First-principles data

1. Fe6GaGe (P4/mmm): PBEsol+DMFT largest lasting magnetic moment of any d shell in the paramagnetic regime 1.653 μ_B, maximum equal-time d-shell moment 2.256 μ_B
2. Ca$_2$CoPO$_6$ (No. 225): GGA-PBEsol formation energy -2.20 eV per atom